Calculated properties

CuGeF$_6$ (P$\bar{1}$), biaxial ε$_∥$ = -0.5%, (001) plane by sX-LDA -> computed VBM–CBM gap 7.63 eV